DFT results

Within SevenNet-0 (machine-learned potential), substitutional sulfur on the fluorine site (site 1 of 2) in Cd4OF6 (P4_2/nmc, no. 137) (1 in 24) is found to have an energy of substitution of 3.93 eV.
Within PBEsol, substitutional silicon on the tin site in SnTa3 (Pm-3n, no. 223) (1 in 8) is found to have a D(E) averaged from about 0.4 eV below to about 0.4 eV above EF of 0.941 states/eV per atom.
Pt3Ag7 (Pmm2) was studied in PBEsol, where its E_f equals 0.02 eV atom⁻¹.
Within PBEsol, Sc substituting for Ga in zinc-blende GaN (F-43m) (1 in 16) is found to have an energy of substitution of -1.78 eV.